A P_Si-N_O pair in zircon (ZrSiO4) (charge -1, spin 1/2, about C1 symmetry, nucleus: Zr with 8 O at 2.20 to 2.32 Å, with the most spin) was studied in PBEsol on HSE06 geometries (remark: this charge is never the stable one), where its net spin on the atom (in its Voronoi cell) equals 0.448 electrons.
Within DD-RSH-CAM, the point defect Pt_B in zincblende boron monophosphide (F-43m, #216) (remark: a charge may not be stable) is found to have a highest stable charge of 2 e.
The reaction GeH3SiH3(g) → GeH2SiH3* + H* (dissociative adsorption) at the two atoms of one dimer (bare Si and bare Si) on otherwise Cl-covered Si(001)-2×1 (2.36 nm² cell) was studied in HSE06-D3(BJ)//r²SCAN+rVV10 with a ωB97M-V cluster correction (remark: not checked against measurements), where its adsorption energy before reaction (negative if bound) equals -0.85 eV and its reaction energy (from the separated reactants to the product) equals -2.69 eV.
The etch step (*N)(*O)2Si(OH) + H2O(g) + H2O(g) → (*N)(*O)Si(OH)2 + *OH + H2O(g) (H2O breaking the Si-O back bond, with a second H2O as the proton's relay) on amorphous Si2N2O surface with 1.7 NH2/nm², 3.4 OH/nm² and 3.4 NH/nm² (Si site with initial Si-O bond lengths of 1.62, 1.63 and 1.63 Å and Si-N of 1.71 Å, cleavage of the 1.63 Å bond, 1.18 nm² surface cell) was studied in rev-vdW-DF2//r²SCAN+rVV10 (remark: not checked against measurements; a better way to the gas may need less; its edge-sharing tetrahedra may be unusually reactive; one patch of a glass that a learned potential made; one site of one small amorphous model; the surface is metastable, as it has a lower form), where its desorption energy of the gaseous product equals 1.03 eV.
Within r²SCAN+rVV10, ZrCp(NMe2)3 adsorbed on fluorinated monoclinic ZrO2(-111), with 18.0 F per nm² (molecularly adsorbed at 0.75 per nm²) (remark: not checked against measurements; the surface is metastable, as it has a lower form; a bond of the surface opens) is found to have an adsorption energy (negative if bound) of -1.23 eV.
Within r²SCAN on r²SCAN+rVV10 geometries, a surface Ga atom (bonded to 3 O, and to C of the adsorbate; 0.1 Å above the adsorbate-free surface's top heavy atom) beside reacted ZnEt2 (split into C2H5Zn (on Ga and O) and C2H5 (on Ga)) on bare (010) β-Ga2O3 (at a coverage of 0.73/nm²) (remark: the surface is metastable, as it has a lower form; other products may be lower) is found to have a Bader charge of Ga (ground state) of 1.67 e and a Bader charge of Ga (with the core hole, counting its charge) of 2.02 e.
Within ωB97M-V/C-PCM//B3LYP-D4, the aqueous cleavage of the Si-O bond of Si(OH)3-OPO(OH)2 (a cluster model of phosphosilicate glass) by HF with H3PO4 (reactants plus 3 explicit H2O, preformed etchant complex conc. 1 M, associative mechanism) (remark: this method missed its lab check) is found to have a Gibbs energy of the reactant complex relative to the separated reactants (25 °C) of 5.9 kJ/mol, a Gibbs energy of the first transition state relative to the separated reactants (Si-F forms and 2 H transfers, 25 °C) of 51.4 kJ/mol, a Gibbs energy of the intermediate relative to the separated reactants (adduct, 25 °C) of -3.0 kJ/mol, a Gibbs energy of the second transition state relative to the separated reactants (Si-O breaks, 25 °C) of 2.7 kJ/mol and a Gibbs energy of the product complex relative to the separated reactants (25 °C) of -23.3 kJ/mol.
the Mn_Ru substitutional defect at the coincidence interface between RuAl(110) and O-terminated SiO2(0001) (α-quartz) (solute on an Ru site 2.5 Å from the interface, one per 1.26 nm², 10:6 cell match, 0° rotation, SiO2 strain 1.1% and -1%) was studied in r2SCAN meta-GGA (remark: not checked against measurements; an idealized interface, with no sites tried inside the SiO2; the partner has distorted; the host has moments that may be an artifact; the interface was relaxed in a higher electronic state), where its segregation energy from a substitutional site in bulk RuAl (negative if bound) equals -0.98 eV.
Si on Al's site next to a vacancy of N in wurtzite AlN (P63mc) (charge -1, spin 1/2, about Cs symmetry, nucleus: N with 4 Al at 1.86 to 1.93 Å, 3.52 Å from the atom with the most spin, mean of 2 alike) was studied in r²SCAN on HSE06 geometries, where its quadrupole coupling eQVzz/h of ¹⁴N equals -0.23 MHz and its net spin on the atom (in its Voronoi cell) equals 0.058 electrons.
One H2 molecule in amorphous La2Si2O7 was studied in PBE0-D3(BJ) on r²SCAN+rVV10 geometries (remark: not checked against measurements; a learned potential made the glass), where its solution energy at the lowest site (from the free gas, negative if bound, median over 5 cells) equals -0.10 eV.
the gas-phase ligand exchange NbH3Cp2 + Al(CH3)3 → NbH3(CH3)Cp + Al(CH3)2Cp was studied in transition-state theory with Eckart tunneling on ωB97M-V//ωB97X-D3(BJ) (remark: not checked against measurements; one step's saddle wasn't found in DFT), where its log10 of the reaction probability per collision (100 °C, high-pressure limit) equals -28.0, its log10 of the reaction probability per collision (200 °C, high-pressure limit) equals -23.1, its log10 of the reaction probability per collision (300 °C, high-pressure limit) equals -20.1 and its log10 of the reaction probability per collision (400 °C, high-pressure limit) equals -17.9.
the aqueous cleavage of the Si-Si bond of SiH(OSiH3)2-SiH3 (a cluster model of silicon's native oxide) by water (helped by H3PO4) (plus 3 explicit H2O, etchant conc. 1 M, proceeding associatively) was studied in PBE0-D3(BJ)/SMD//B3LYP-D4 (remark: this method missed its lab check), where its Gibbs energy of the reactant complex relative to the separated reactants (25 °C) equals 29.6 kJ/mol, its Gibbs energy of the first transition state relative to the separated reactants (Si-O forms and H transfer, 25 °C) equals 84.6 kJ/mol, its Gibbs energy of the intermediate relative to the separated reactants (adduct, 25 °C) equals 70.4 kJ/mol, its Gibbs energy of the second transition state relative to the separated reactants (Si-Si breaks and 2 H transfers, 25 °C) equals 107.2 kJ/mol and its Gibbs energy of the product complex relative to the separated reactants (25 °C) equals -71.7 kJ/mol.
Within ωB97M-V//r²SCAN+rVV10, the reaction H2(g) + Cl* → H* + HCl(g) (exchange with a surface group; the molecule's H atom bonds to the surface group's Cl atom, and the rest of the molecule stays on the surface) at a surface Ga atom on otherwise clean GaN(10-10) surface (co-adsorbed H on an adjacent N, slab supercell with 1.32 nm² surface area per side) (remark: not checked against measurements; the products lie above the transition state; the saddle covers only part of the step) is found to have an activation barrier (from the adsorbed state) of 0.64 eV, a transition-state energy (relative to the separated reactants) of 0.43 eV and an overall barrier (largest rise from any state to a later one, desorption included) of 1.40 eV.
The reaction O-H* + AlCl3 → O-AlCl2* + HCl (first ligand exchange) on hydroxylated α-Al2O3(0001), with 5.1 terminal OH and 5.1 bridging OH per nm² (1.37 nm² cell) was studied in r²SCAN+rVV10, where its zero-point correction to the reaction energy (from the separated reactants to the separated products) equals -0.09 eV.
The point defect Au_C in diamond (carbon) (charge +2, spin 1/2, about C3v symmetry, nucleus: C with 4 C at 1.50 to 1.56 Å and 1 Au at 2.54 Å, 1.5 Å from the atom with the most spin, mean of 3 alike) was studied in r²SCAN on HSE06 geometries (remark: in a test radical the isotropic part was over 25% off the all-electron value), where its isotropic ¹³C hyperfine coupling a equals -18.2 MHz and its axial ¹³C hyperfine coupling b (A∥ = a + 2b) equals 1.65 MHz.
Within r²SCAN+rVV10, a Cl atom (bonded to Mo) of intact adsorbed MoOCl4 on bare CoSi2(111), ending in a Si-Co-Si trilayer (coverage 0.91 per nm²) (remark: partly dissociated, with a bond stretched by over 18%; at best metastable, as a reacted form is lower) is found to have a bond length Cl-Mo of 2.30 Å and a height above the adsorbate-free surface's top heavy atom of 4.1 Å.